Simulation summary

crystal, case, functional, remark, result
"unsaturated bond on a Si atom bonded to three O atoms, close to the interface of SiO2 on Si0.75Ge0.25(110) strained to match Si", "4.3 Å into the amorphous SiO2 from interface 2, total charge 0, reaction: Si-Cl + H2O → Si-OH + HCl", HISS, one path at one site in one model; an end point may not be fully relaxed; not checked against measurements, energy of the transition state relative to the neutral passivated site alone and H2O in the gas 1.00 eV; energy of the final state relative to the neutral passivated site alone and H2O in the gas 0.44 eV
unsaturated Ga bond with As_2O back-bonds near the interface of Al2O3 on cation-terminated In0.5Ga0.5As(001), "0.5 Å into the In0.5Ga0.5As from interface 2, the lower cation-terminated (001) face of In0.5Ga0.5As against Al2O3, total charge 0, reaction: Ga-F + H2O → Ga-OH + HF", RPBE, "one path at one site in one model; an end point may not be fully relaxed; more than one step, with one saddle converged; not checked against measurements", energy of the transition state relative to the neutral passivated site alone and H2O in the gas 1.29 eV
SiO2 on biaxially strained Si0.5Ge0.5(001) (in-plane lattice constant of Si), "Si dangling bond (backed by two Si and one Ge, a centre of the Pb family) near the interface, 0.9 Å into the Si0.5Ge0.5 from interface 1, total charge 0, reaction: Si-F + H2O → Si-OH + HF", r2SCAN meta-GGA, one path at one site in one model; not checked against measurements, energy of the transition state relative to the neutral passivated site alone and H2O in the gas 0.85 eV; energy of the final state relative to the neutral passivated site alone and H2O in the gas -0.09 eV